| crystal | space group | system | method | remark | result |
|---|---|---|---|---|---|
| NbRe | Pm-3m, cubic | H interstitial | DFT (r2SCAN) | - | M_tot(host cell + one H atom) − M_tot(host cell) 0.00 μ_B |
| Ge3N4 | I-43d | interstitial H | DFT (r2SCAN) | - | M_tot(host cell + one H atom) − M_tot(host cell) 0.00 μ_B |
| PrNiB | P4/nmm, tetragonal | H interstitial | DFT (r2SCAN) | 4f moments left out | M_tot(host cell + one H atom) − M_tot(host cell) 0.38 μ_B |
| ordered Ba0.5Sr0.5Bi3 | Fm-3m, cubic | H interstitial | r²SCAN+rVV10 | - | M_tot(host cell + one H atom) − M_tot(host cell) 0.00 μ_B |
| V3Cr3C | Fd-3m, cubic | H interstitial | DFT (r2SCAN) | - | M_tot(host cell + one H atom) − M_tot(host cell) 0.00 μ_B |
| CoNiBe2 | Fm-3m, cubic | H interstitial | DFT (r2SCAN) | - | M_tot(host cell + one H atom) − M_tot(host cell) 0.00 μ_B |
| TiNbCN | P4/mmm, tetragonal | H interstitial | DFT (r2SCAN) | - | M_tot(host cell + one H atom) − M_tot(host cell) 0.00 μ_B |
| Fe2MnGe | P2_1/m, monoclinic | H interstitial | DFT (r2SCAN) | - | M_tot(host cell + one H atom) − M_tot(host cell) -0.91 μ_B; net magnetic moment reduction caused by one added H atom 0.91 μ_B |
| CaGa4 | I4/mmm | interstitial H | DFT (r2SCAN) | - | M_tot(host cell + one H atom) − M_tot(host cell) 0.00 μ_B |
| B2 NiGa | - | H interstitial | DFT (r2SCAN) | - | M_tot(host cell + one H atom) − M_tot(host cell) 0.00 μ_B |
| ScTiC2 | I4_1/amd, tetragonal | H interstitial | DFT (r2SCAN) | - | M_tot(host cell + one H atom) − M_tot(host cell) 0.00 μ_B |
| CaGa2Si2 | P-3m1 | interstitial H | DFT (r2SCAN) | - | M_tot(host cell + one H atom) − M_tot(host cell) 0.00 μ_B |
| Ni4GeAs3 | P6_3/mmc, hexagonal | H interstitial | r²SCAN+rVV10 | - | M_tot(host cell + one H atom) − M_tot(host cell) 0.00 μ_B |
| AgInTe2 | P-4m2 | interstitial H | r²SCAN+rVV10 | - | M_tot(host cell + one H atom) − M_tot(host cell) 0.00 μ_B |
| Nb7MoCo8Sn8 | F-43m | interstitial H | DFT (r2SCAN) | - | M_tot(host cell + one H atom) − M_tot(host cell) 0.00 μ_B |
| TiZnGa2 | P4/mmm, tetragonal | H interstitial | BEEF-vdW | - | M_tot(host cell + one H atom) − M_tot(host cell) 0.00 μ_B |